Calculated properties

As measured, InN (P63mc) has a Vickers hardness of 11.2 GPa. Calculations on zincblende InN with PET-OMAD-S (machine-learned potential) yield a shear modulus (Hill average) of 51.68 GPa, a Young's modulus (Hill average) of 136.9 GPa, an energy relative to the wurtzite structure of 8.01 meV/atom, a Poisson's ratio (Hill average) of 0.325, a Vickers hardness (empirical estimate) of 7.803 GPa and a longitudinal speed of sound in a polycrystal of 5.383 km/s.